Compound  Symmetry  Functional  Site moments (Cr) [μB]  Site moments (V) [μB]
CrVTe4  C2/m  r2SCAN+rVV10  2.97  1.62